formula, case, method, remark, result
third transition state for Si–N bond cleavage by aqueous H2PO4⁻ in the silicon nitride cluster model Si(NHSiH3)(NH2)2-NHSiH3, "3 further explicit waters, etchant at 1 mol/L, associative path; at this point: Si-N breaks", ωB97M-V/SMD//B3LYP-D4, -, Si-N Wiberg bond order (bond to the leaving group) 0.14; central Si atomic charge (IAO) 1.78 e; IAO atomic charge on the departing N atom -1.00 e
gas-phase reaction Ru(dmpd)2 + Si(NH2)4 → Ru(dmpd)(NH2) + Si(NH2)3(CH(C(CH2)(CH3))2), "second reactant: a molecular model of an amino group; surface modeled: silicon nitride; dmpd: 2,4-dimethylpentadienyl", transition-state theory with Eckart tunneling on ωB97M-V//ωB97X-D3(BJ), "not checked against measurements; another of the model's groups binds in the highest saddle, which may lie too low; a lower saddle may exist", "log10 P_rxn (per collision, T = 100 °C, high-pressure limit) -31.5; log10 P_rxn (per collision, T = 200 °C, high-pressure limit) -26.1; log10 P_rxn (per collision, T = 300 °C, high-pressure limit) -22.7; log10 P_rxn (per collision, T = 400 °C, high-pressure limit) -20.3"